formula	space group	case	functional	result
InGaAsP	Cc	-	HSE06	calculated bandgap energy 1.30 eV
Cu$_{2}$Ni intermetallic	Cmcm	lattice parameters set to Cu$_{2}$Al values	r2SCAN	λ$_{e}$-ph 0.086; electronic mean free path at room temperature 28.89 nm
Ag$_{2}$InGa intermetallic	P4/mmm	-	LDA	average volume per atom 17.8 A^3/atom
barium tin oxide (Ba$_{2}$Sn$_{3}$O$_{8}$)	C2/m	(001) plane strained biaxially by +0.75%	PBEsol	lowest optical-branch frequency at the BZ center (negative for an imaginary mode) 93.59 1/cm